Computed values

PBE0-D3(BJ) predicts that the gas-phase reaction Ga(OMe)3 + H2O → Ga(OH)(OMe)2 + MeOH has a transition-state imaginary wavenumber (magnitude) of 971 cm⁻¹, an O···H separation in the TS structure for the bond undergoing scission of 1.199 Å, a Ga···O separation in the TS structure for the bond undergoing scission of 1.934 Å, an O-H distance of the forming bond at the TS of 1.241 Å and a Ga-O distance of the forming bond at the TS of 1.961 Å.
PBE0-D3(BJ) predicts that the gas-phase reaction Al(iPr-amd)(C2H5)2 → AlH(iPr-amd)(C2H5) + C2H4 (iPr-amd: N,N'-diisopropylacetamidinate) has a ν_imag of the transition state (magnitude) of 648 cm⁻¹, a TS C···H distance (bond cleavage) of 1.622 Å, a TS Al···C distance (bond cleavage) of 2.25 Å and a length of the forming Al-H bond in the transition state of 1.681 Å.
PBE0-D3(BJ) predicts that the gas-phase reaction GaH2(iPr) → GaH3 + propene has a transition-state imaginary wavenumber (magnitude) of 850 cm⁻¹, a C···H separation in the TS structure for the bond undergoing scission of 1.669 Å, a Ga···C separation in the TS structure for the bond undergoing scission of 2.152 Å and a Ga-H distance of the forming bond at the TS of 1.665 Å.
PBE0-D3(BJ) gives the gas-phase reaction AlH2(NEt2) → AlH2(NHEt) + C2H4 a transition-state imaginary wavenumber (magnitude) of 1378 cm⁻¹, a C···H separation in the TS structure for the bond undergoing scission of 1.631 Å, a N···C separation in the TS structure for the bond undergoing scission of 1.521 Å and a N-H distance of the forming bond at the TS of 1.193 Å.
PBE0-D3(BJ) gives the gas-phase reaction Mo(iPr-amd)3 + H2 → MoH(iPr-amd)2 + HiPr-amd (iPr-amd: N,N'-diisopropylacetamidinato) a transition-state imaginary wavenumber (magnitude) of 223 cm⁻¹, a H-H distance of the breaking bond at the TS of 0.770 Å, a Mo···N separation in the TS structure for the bond undergoing scission of 2.878 Å, a N-H distance of the forming bond at the TS of 2.055 Å and a Mo-H distance of the forming bond at the TS of 2.244 Å.
PBE0-D3(BJ) gives the gas-phase reaction Ta(NtBu)(OtBu)3 → Ta(NtBu)(OH)(OtBu)2 + Me2C=CH2 a transition-state imaginary wavenumber (magnitude) of 1400 cm⁻¹, a C···H separation in the TS structure for the bond undergoing scission of 1.247 Å, an O···C separation in the TS structure for the bond undergoing scission of 2.228 Å and an O-H distance of the forming bond at the TS of 1.439 Å.
PBE0-D3(BJ) predicts that the gas-phase reaction Al(tBu)3 + H2O → Al(tBu)2(OH) + isobutane has a transition-state imaginary wavenumber (magnitude) of 1138 cm⁻¹, an O···H separation in the TS structure for the bond undergoing scission of 1.170 Å, an Al···C separation in the TS structure for the bond undergoing scission of 2.204 Å, a C-H distance of the forming bond at the TS of 1.512 Å and an Al-O distance of the forming bond at the TS of 1.906 Å.
PBE0-D3(BJ) gives the gas-phase reaction Ge2H6 + H2O → GeH2(GeH3)(OH) + H2 a transition-state imaginary wavenumber (magnitude) of 1388 cm⁻¹, an O···H separation in the TS structure for the bond undergoing scission of 1.166 Å, a Ge···H separation in the TS structure for the bond undergoing scission of 1.913 Å, a H-H distance of the forming bond at the TS of 1.073 Å and a Ge-O distance of the forming bond at the TS of 2.051 Å.
PBE0-D3(BJ) gives the gas-phase reaction Cr(acac)3 + H2O → Cr(OH)(acac)2 + Hacac (acac: acetylacetonato) a transition-state imaginary wavenumber (magnitude) of 618 cm⁻¹, an O···H separation in the TS structure for the bond undergoing scission of 1.417 Å, a Cr···O separation in the TS structure for the bond undergoing scission of 2.113 Å, an O-H distance of the forming bond at the TS of 1.100 Å and a Cr-O distance of the forming bond at the TS of 1.919 Å.
PBE0-D3(BJ) predicts that the gas-phase reaction CoCp2 + HF → CoCpF + CpH (remark: a ground state's spin is unsure) has a transition-state imaginary wavenumber (magnitude) of 904 cm⁻¹, a F···H separation in the TS structure for the bond undergoing scission of 1.165 Å, a Co···C separation in the TS structure for the bond undergoing scission of 3.060 Å, a C-H distance of the forming bond at the TS of 1.387 Å and a Co-F distance of the forming bond at the TS of 1.907 Å.
PBE0-D3(BJ) predicts that the gas-phase reaction Y(NHMe)3 → YH(NHMe)2 + HN=CH2 has a transition-state imaginary wavenumber (magnitude) of 230 cm⁻¹, a C···H separation in the TS structure for the bond undergoing scission of 2.472 Å, an Y···N separation in the TS structure for the bond undergoing scission of 2.419 Å and an Y-H distance of the forming bond at the TS of 2.077 Å.
PBE0-D3(BJ) predicts that the gas-phase reaction Cu(OMe) → CuH + HCHO has a transition-state imaginary wavenumber (magnitude) of 858 cm⁻¹, a C···H separation in the TS structure for the bond undergoing scission of 1.548 Å, a Cu···O separation in the TS structure for the bond undergoing scission of 1.955 Å and a Cu-H distance of the forming bond at the TS of 1.586 Å.
ωB97M-V gives the gas-phase reaction TiEt4 + HF → TiEt3F + C2H6 a transition-state imaginary wavenumber (magnitude) of 122 cm⁻¹, a F···H separation in the TS structure for the bond undergoing scission of 0.999 Å, a Ti···C separation in the TS structure for the bond undergoing scission of 2.203 Å, a C-H distance of the forming bond at the TS of 1.668 Å and a Ti-F distance of the forming bond at the TS of 2.328 Å.
PBE0-D3(BJ) gives the gas-phase reaction Sr(NEtMe)2 → SrH(NEtMe) + MeN=CHMe a transition-state imaginary wavenumber (magnitude) of 212 cm⁻¹, a C···H separation in the TS structure for the bond undergoing scission of 2.299 Å, a Sr···N separation in the TS structure for the bond undergoing scission of 2.552 Å and a Sr-H distance of the forming bond at the TS of 2.231 Å.
PBE0-D3(BJ) predicts that the gas-phase reaction HfI4 + H2O → HfI3(OH) + HI has a transition-state imaginary wavenumber (magnitude) of 580 cm⁻¹, an O···H separation in the TS structure for the bond undergoing scission of 1.432 Å, a Hf···I separation in the TS structure for the bond undergoing scission of 3.263 Å, an I-H distance of the forming bond at the TS of 1.745 Å and a Hf-O distance of the forming bond at the TS of 1.991 Å.
PBE0-D3(BJ) gives the gas-phase reaction ZnCl(OMe) → ZnHCl + HCHO a transition-state imaginary wavenumber (magnitude) of 510 cm⁻¹, a C···H separation in the TS structure for the bond undergoing scission of 1.695 Å, a Zn···O separation in the TS structure for the bond undergoing scission of 2.035 Å and a Zn-H distance of the forming bond at the TS of 1.624 Å.
PBE0-D3(BJ) predicts that the gas-phase reaction Mg(EtCp)2 + NH3 → Mg(EtCp)(NH2) + EtCpH has a transition-state imaginary wavenumber (magnitude) of 270 cm⁻¹, a N···H separation in the TS structure for the bond undergoing scission of 1.733 Å, a Mg···C separation in the TS structure for the bond undergoing scission of 3.274 Å, a C-H distance of the forming bond at the TS of 1.186 Å and a Mg-N distance of the forming bond at the TS of 1.977 Å.
PBE0-D3(BJ) predicts that the gas-phase reaction SiCl3(NiPr2) → SiCl3(NHiPr) + propene has a transition-state imaginary wavenumber (magnitude) of 1647 cm⁻¹, a C···H separation in the TS structure for the bond undergoing scission of 1.271 Å, a N···C separation in the TS structure for the bond undergoing scission of 2.281 Å and a N-H distance of the forming bond at the TS of 1.509 Å.
PBE0-D3(BJ) gives the gas-phase reaction Al(N(CH3)2)2(CH3) → AlH(N(CH3)2)(CH3) + CH3NCH2 a ν_imag of the transition state (magnitude) of 509 cm⁻¹, a TS C···H distance (bond cleavage) of 1.758 Å, a TS Al···N distance (bond cleavage) of 2.013 Å and a length of the forming Al-H bond in the transition state of 1.708 Å.
PBE0-D3(BJ) gives the gas-phase reaction Si(OtBu)4 + H2O → Si(OH)(OtBu)3 + tBuOH a transition-state imaginary wavenumber (magnitude) of 642 cm⁻¹, an O···H separation in the TS structure for the bond undergoing scission of 1.313 Å, a Si···O separation in the TS structure for the bond undergoing scission of 1.829 Å, an O-H distance of the forming bond at the TS of 1.097 Å and a Si-O distance of the forming bond at the TS of 1.921 Å.
PBE0-D3(BJ) gives the gas-phase reaction Mo(EtCp)(CO)2(NO) + NH3 → Mo(NH2)(CO)2(NO) + EtCpH a transition-state imaginary wavenumber (magnitude) of 548 cm⁻¹, a N···H separation in the TS structure for the bond undergoing scission of 1.575 Å, a Mo···C separation in the TS structure for the bond undergoing scission of 3.112 Å, a C-H distance of the forming bond at the TS of 1.200 Å and a Mo-N distance of the forming bond at the TS of 2.172 Å.
PBE0-D3(BJ) predicts that the gas-phase reaction Zn(OiPr)2 + NH3 → Zn(NH2)(OiPr) + iPrOH has a transition-state imaginary wavenumber (magnitude) of 1078 cm⁻¹, a N···H separation in the TS structure for the bond undergoing scission of 1.311 Å, a Zn···O separation in the TS structure for the bond undergoing scission of 2.038 Å, an O-H distance of the forming bond at the TS of 1.197 Å and a Zn-N distance of the forming bond at the TS of 1.953 Å.
PBE0-D3(BJ) predicts that the gas-phase reaction TaF4(NHtBu) → TaF4(NH2) + Me2C=CH2 has a transition-state imaginary wavenumber (magnitude) of 541 cm⁻¹, a C···H separation in the TS structure for the bond undergoing scission of 1.156 Å, a N···C separation in the TS structure for the bond undergoing scission of 2.738 Å and a N-H distance of the forming bond at the TS of 1.885 Å.
PBE0-D3(BJ) gives the gas-phase reaction W(OEt)6 → WH(OEt)5 + MeCHO a transition-state imaginary wavenumber (magnitude) of 226 cm⁻¹, a C···H separation in the TS structure for the bond undergoing scission of 1.595 Å, a W···O separation in the TS structure for the bond undergoing scission of 2.785 Å and a W-H distance of the forming bond at the TS of 1.771 Å.
PBE0-D3(BJ) gives the gas-phase reaction Sc(OEt)3 → ScH(OEt)2 + MeCHO a transition-state imaginary wavenumber (magnitude) of 215 cm⁻¹, a C···H separation in the TS structure for the bond undergoing scission of 2.691 Å, a Sc···O separation in the TS structure for the bond undergoing scission of 2.177 Å and a Sc-H distance of the forming bond at the TS of 1.886 Å.
PBE0-D3(BJ) gives the gas-phase reaction Ta(vinyl)Cl4 → TaHCl4 + C2H2 a transition-state imaginary wavenumber (magnitude) of 234 cm⁻¹, a C···H separation in the TS structure for the bond undergoing scission of 1.876 Å, a Ta···C separation in the TS structure for the bond undergoing scission of 2.528 Å and a Ta-H distance of the forming bond at the TS of 1.752 Å.
PBE0-D3(BJ) predicts that the gas-phase reaction SnMe(NMe2)3 + H2O → Sn(NMe2)3(OH) + CH4 has a transition-state imaginary wavenumber (magnitude) of 1372 cm⁻¹, an O···H separation in the TS structure for the bond undergoing scission of 1.214 Å, a Sn···C separation in the TS structure for the bond undergoing scission of 2.488 Å, a C-H distance of the forming bond at the TS of 1.409 Å and a Sn-O distance of the forming bond at the TS of 2.184 Å.
PBE0-D3(BJ) predicts that the gas-phase reaction Ir(allyl)(chd) + NH3 → Ir(NH2)(chd) + propene (chd: 1,3-cyclohexadiene) has a transition-state imaginary wavenumber (magnitude) of 1100 cm⁻¹, a N···H separation in the TS structure for the bond undergoing scission of 1.422 Å, an Ir···C separation in the TS structure for the bond undergoing scission of 3.488 Å, a C-H distance of the forming bond at the TS of 1.297 Å and an Ir-N distance of the forming bond at the TS of 2.031 Å.
PBE0-D3(BJ) gives the gas-phase reaction cyclo[CH(SiH3)CHCHCHCH] → cyclo[C(SiH2)CHCHCHCH] + H2 a ν_imag of the transition state (magnitude) of 1354 cm⁻¹, a TS C···H distance (bond cleavage) of 1.751 Å, a TS Si···H distance (bond cleavage) of 1.724 Å and a H–H distance at the transition state (forming bond) of 0.988 Å.
PBE0-D3(BJ) predicts that the gas-phase reaction Bi(OEt)3 → Bi(OH)(OEt)2 + C2H4 has a transition-state imaginary wavenumber (magnitude) of 1815 cm⁻¹, a C···H separation in the TS structure for the bond undergoing scission of 1.446 Å, an O···C separation in the TS structure for the bond undergoing scission of 1.816 Å and an O-H distance of the forming bond at the TS of 1.213 Å.
PBE0-D3(BJ) gives the gas-phase reaction Zn(OtBu)2 → Zn(OH)(OtBu) + Me2C=CH2 a transition-state imaginary wavenumber (magnitude) of 1802 cm⁻¹, a C···H separation in the TS structure for the bond undergoing scission of 1.349 Å, an O···C separation in the TS structure for the bond undergoing scission of 1.951 Å and an O-H distance of the forming bond at the TS of 1.273 Å.
PBE0-D3(BJ) gives the gas-phase reaction CaEt2 → CaHEt + C2H4 a transition-state imaginary wavenumber (magnitude) of 447 cm⁻¹, a C···H separation in the TS structure for the bond undergoing scission of 1.973 Å, a Ca···C separation in the TS structure for the bond undergoing scission of 2.593 Å and a Ca-H distance of the forming bond at the TS of 2.065 Å.